formula, space group, system, measured, functional, result
Zr4Os2In5, Pbam, -, -, r²SCAN, density 9.45 g/cm³; energy above competing phases 50 meV/atom; cohesive energy 5.04 eV/atom; states at Fermi level 0.49 per eV per atom
NaCuZrS3, Cmcm, -, -, r²SCAN, density 3.89 g/cm³; energy above competing phases -17 meV/atom; cohesive energy 4.66 eV/atom
NaAu3O4, Pm-3n, -, -, r²SCAN, density 10.82 g/cm³; energy above competing phases 32 meV/atom; cohesive energy 3.32 eV/atom; states at Fermi level 0.33 per eV per atom
Sr7Tl3N2, Cmmm, -, -, r²SCAN, density 5.81 g/cm³; energy above competing phases 9 meV/atom; cohesive energy 2.97 eV/atom; states at Fermi level 0.46 per eV per atom
Tb2HgO4, C2/m, -, -, r2SCANh, density 9.25 g/cm³; energy above competing phases -32 meV/atom
Bi4Ru6O19, R3, non-spin-polarized, -, r²SCAN, density 8.01 g/cm³; cohesive energy 4.61 eV/atom; states at Fermi level 0.387 per eV per atom
Pt2InTe3, P-3m1, -, -, r2SCAN+rVV10, density 9.87 g/cm³; energy above competing phases -2 meV/atom; cohesive energy 4.18 eV/atom; states at Fermi level 0.26 per eV per atom
Pt3Au2, R-3m, -, -, r²SCAN, density 20.15 g/cm³; energy above competing phases 28 meV/atom; cohesive energy 4.72 eV/atom; states at Fermi level 0.88 per eV per atom
SrHfP2, I-42d, -, -, r²SCAN, density 4.88 g/cm³; energy above competing phases 319 meV/atom; cohesive energy 4.81 eV/atom
CaAg2Se2, P-3m1, -, -, rev-vdW-DF2, density 6.00 g/cm³; energy above competing phases 28 meV/atom
LiScS2, R-3m, -, -, r²SCAN, density 2.69 g/cm³; energy above competing phases -84 meV/atom; cohesive energy 4.90 eV/atom
HfCoGa, P-62m, -, -, r²SCAN, density 11.27 g/cm³; energy above competing phases -7 meV/atom; cohesive energy 5.16 eV/atom; states at Fermi level 0.58 per eV per atom
InAsS, P21/m, -, -, HSEsol, density 5.77 g/cm³; energy above competing phases 63 meV/atom
SrPt2Cd4, P42/mnm, -, -, r2SCAN+rVV10, density 10.22 g/cm³; energy above competing phases -35 meV/atom; cohesive energy 3.30 eV/atom; states at Fermi level 0.30 per eV per atom
NiAlTeO6, Pc, -, -, r2SCAN+U, density 5.78 g/cm³; energy above competing phases 55 meV/atom
CaSc4Au5, P4/mmm, -, -, r²SCAN, density 9.94 g/cm³; energy above competing phases 8 meV/atom; cohesive energy 4.38 eV/atom; states at Fermi level 0.56 per eV per atom
ordered BeSnAs1.5P0.5, C2, -, -, r²SCAN, density 4.91 g/cm³; energy above competing phases 3 meV/atom; cohesive energy 3.52 eV/atom
Hf8RuTe6, Pmmn, -, -, r²SCAN, density 10.04 g/cm³; energy above competing phases 32 meV/atom; cohesive energy 5.47 eV/atom; states at Fermi level 0.45 per eV per atom
Cu3AsS4, Pmn21, -, "density 4.37 g/cm³ (orthorhombic, experimental)", r²SCAN, density 4.52 g/cm³; energy above competing phases 24 meV/atom; cohesive energy 3.58 eV/atom
Ti3Re, Fm-3m, -, -, r²SCAN, density 8.57 g/cm³; energy above competing phases 39 meV/atom; cohesive energy 5.63 eV/atom; states at Fermi level 1.07 per eV per atom
ScNbGe, P4/nmm, -, -, r²SCAN, density 6.13 g/cm³; energy above competing phases -28 meV/atom; cohesive energy 5.49 eV/atom; states at Fermi level 0.45 per eV per atom
Sr2Ga2TaSbO10, P-1, -, -, r²SCAN, density 5.99 g/cm³; energy above competing phases -3 meV/atom; cohesive energy 5.62 eV/atom
Tb(CN2)F, Cmcm, -, -, r²SCAN, density 6.13 g/cm³; energy above competing phases 16 meV/atom
NaCl-type HoN, -, -, "density 10.26 g/cm³ (cubic, theoretical)", r²SCAN, density 10.42 g/cm³; energy above competing phases -345 meV/atom